DFT (r2SCAN) run on YRuSi (space group P4/nmm, #129) finished: lattice parameter a = 4.205 angstrom, c-axis length = 6.506 angstrom